Calculated properties

PBE run on c-silicon, N_{Si}, substituted fraction x = 1/54 (remark: doubtful) finished: total magnetic moment per cell = 0.247 Bohr magnetons, max. atomic spin moment ms = 0.017 Bohr magnetons
PBE+D3(BJ) run on Sb4S5Se (P1), Ti substituting for Sb (site 2 of 4), 1 in 12 (remark: doubtful: the moment doesn't fit the electron count, so bands are partly filled on this k-mesh) finished: total magnetic moment per cell = 0.667 Bohr magnetons, max. atomic spin moment ms = 0.475 Bohr magnetons
r2SCAN run on KLaTi2O6 (P4/mmm, no. 123), neutral V_{La}, 40-atom simulation cell (remark: doubtful) finished: total magnetic moment per cell = 3 Bohr magnetons
AM05 run on C (Fd-3m), P substituting for C, 1 in 32 (remark: doubtful) finished: total magnetic moment per cell = 0.000 Bohr magnetons, max. atomic spin moment ms = 0.000 Bohr magnetons
PBEsol run on InAlN2 (Cm, no. 8), Cd_{Al} (site 3 of 3), 16.7% Cd doping (remark: doubtful: the moment doesn't fit the electron count, so bands are partly filled on this k-mesh) finished: total magnetic moment per cell = 0.707 Bohr magnetons, max. atomic spin moment ms = 0.119 Bohr magnetons
LDA run on cadmium iodide, S_{I} in a sheet, 7.14% S-doped, at an in-plane biaxial strain of +1% finished: total magnetic moment per cell = 1 Bohr magnetons, max. atomic spin moment ms = 0.683 Bohr magnetons
PBEsol run on lithium niobate-type zinc metagermanate, neutral Zn_{Ge}, 40-atom simulation cell (remark: doubtful: the moment doesn't fit the electron count, so bands are partly filled on this k-mesh) finished: total magnetic moment per cell = 1.89 Bohr magnetons, max. atomic spin moment ms = 0.125 Bohr magnetons
PBE run on TaNb3P4 (Pmm2, no. 25), neutral V_{Ta}, 32-atom simulation cell (remark: doubtful: the moment doesn't fit the electron count, so bands are partly filled on this k-mesh) finished: total magnetic moment per cell = 0.736 Bohr magnetons, max. atomic spin moment ms = 0.065 Bohr magnetons
SCAN run on zinc oxide (F-43m, no. 216), N_{O}, 6.25% N doping finished: total magnetic moment per cell = 0.985 Bohr magnetons, max. atomic spin moment ms = 0.159 Bohr magnetons
PBE run on Ga2AlP3 (P3m1, no. 156), neutral V_{Al}, 24-atom simulation cell (remark: doubtful: the moment doesn't fit the electron count, so bands are partly filled on this k-mesh) finished: total magnetic moment per cell = 0.886 Bohr magnetons, max. atomic spin moment ms = 0.188 Bohr magnetons
PBEsol run on CsAs4F13 (I-4), neutral F vacancy (site 4 of 4), 36-atom cell finished: total magnetic moment per cell = 1 Bohr magnetons
WC run on rhombohedral aluminum carbide, neutral V_{C} (6-fold site), 49-atom simulation cell (remark: doubtful) finished: total magnetic moment per cell = 2 Bohr magnetons
LDA run on Cd3Zn3S4Se2 (P3m1, no. 156), neutral V_{Zn} (next to 1 S and 3 Se), 36-atom simulation cell (remark: doubtful: the moment doesn't fit the electron count, so bands are partly filled on this k-mesh) finished: total magnetic moment per cell = 1.145 Bohr magnetons, max. atomic spin moment ms = 0.245 Bohr magnetons
PBEsol run on Li4CaN2 (I41/amd, no. 141), Mg_{Li} (12-fold site), 6.25% Mg doping (remark: doubtful) finished: total magnetic moment per cell = 0.117 Bohr magnetons, max. atomic spin moment ms = 0.007 Bohr magnetons
LDA run on NaBiTi2O6 (R3), neutral Ti vacancy (6-fold site), 30-atom cell finished: total magnetic moment per cell = 2 Bohr magnetons, max. atomic spin moment ms = 0.845 Bohr magnetons
revPBE+D3(BJ) run on SnGeSiN4 (Pm, no. 6), Al_{Ge} (site 1 of 2), substituted fraction x = 1/4 (remark: doubtful: the moment doesn't fit the electron count, so bands are partly filled on this k-mesh) finished: total magnetic moment per cell = 0.702 Bohr magnetons, max. atomic spin moment ms = 0.330 Bohr magnetons
r2SCAN run on C-type gadolinium oxide, Y_{Gd} (site 2 of 2), substituted fraction x = 1/16 finished: total magnetic moment per cell = 105 Bohr magnetons, max. atomic spin moment ms = 6.853 Bohr magnetons
LDA run on ferroelectric LiTaO3 (R3c), N substituting for O, 16.7% N finished: total magnetic moment per cell = 1 Bohr magnetons, max. atomic spin moment ms = 0.273 Bohr magnetons
r2SCAN run on MgMn3F8 (Immm), neutral O interstitial, 24-atom cell finished: total magnetic moment per cell = 10 Bohr magnetons, max. atomic spin moment ms = 4.621 Bohr magnetons
PBE run on GaAl4PAs4 (R3m, no. 160), neutral Ga_{P}, 40-atom simulation cell (remark: doubtful: the moment doesn't fit the electron count, so bands are partly filled on this k-mesh) finished: total magnetic moment per cell = 1.556 Bohr magnetons, max. atomic spin moment ms = 0.195 Bohr magnetons
PBE run on Cs4SnS4 (P-43m, no. 215), Cl_{S}, substituted fraction x = 1/16 finished: total magnetic moment per cell = 0.999 Bohr magnetons, max. atomic spin moment ms = 0.208 Bohr magnetons
PBE run on HfZrSi2O8 (I-4m2, no. 119), neutral V_{Si} (site 1 of 2), 36-atom simulation cell finished: total magnetic moment per cell = 4 Bohr magnetons
HSEsol run on MgCdTe2 (P3m1, no. 156), Bi_{Mg}, substituted fraction x = 1/9 (remark: doubtful) finished: total magnetic moment per cell = 0.999 Bohr magnetons
PBEsol run on Cd2Mn3Te5 (Cm), Cr substituting for Mn (site 3 of 3), 1 in 9 (remark: not the ground state) finished: total magnetic moment per cell = 43.99 Bohr magnetons, max. atomic spin moment ms = 4.295 Bohr magnetons
LDA+U run on Li2TaNbO6 (R3), Mo substituting for Ta, 1 in 4 (remark: doubtful) finished: total magnetic moment per cell = 0.335 Bohr magnetons, max. atomic spin moment ms = 0.194 Bohr magnetons
r2SCAN run on In3GaN3As (P3m1), neutral N vacancy (next to 4 In), 32-atom cell (remark: doubtful) finished: total magnetic moment per cell = 0.002 Bohr magnetons, max. atomic spin moment ms = 0.000 Bohr magnetons
SCAN run on willemite-II Si3N4 (I-43d), neutral Si vacancy, 28-atom cell finished: total magnetic moment per cell = 4 Bohr magnetons, max. atomic spin moment ms = 0.519 Bohr magnetons
PBEsol run on Al6PAs3Sb2 (Pmm2, no. 25), neutral V_{Sb} (site 1 of 2), 24-atom simulation cell (remark: doubtful: the moment doesn't fit the electron count, so bands are partly filled on this k-mesh) finished: total magnetic moment per cell = 0.850 Bohr magnetons, max. atomic spin moment ms = 0.147 Bohr magnetons
PBEsol+U run on HfGeTi2O8 (P3, no. 143), N_{O} (next to 1 Hf and 1 Ti), 12.5% N doping finished: total magnetic moment per cell = 1 Bohr magnetons, max. atomic spin moment ms = 0.524 Bohr magnetons
PBE run on zinc-blende SiGe, neutral V_{Si}, 54-atom simulation cell (remark: doubtful) finished: total magnetic moment per cell = 0.245 Bohr magnetons, max. atomic spin moment ms = 0.014 Bohr magnetons
RPBE run on RbLi2H3 (P-3m1), Mg substituting for Li, 1 in 8 (remark: doubtful) finished: total magnetic moment per cell = 0.209 Bohr magnetons, max. atomic spin moment ms = 0.011 Bohr magnetons
PBEsol+D3(BJ) run on GaF3 (R-3c), S substituting for F, 16.7% S finished: total magnetic moment per cell = 1 Bohr magnetons, max. atomic spin moment ms = 0.547 Bohr magnetons